DFT results

the Si jump along O-Si⁴⁺-O around site 18 (Si-O-Si bond angles of 144° and 154°) in Si(001)/SiO2 interface model A strained by +0.7% was studied in HSE06 (VASP, on relaxed structures), where its migration barrier equals 2.01 eV.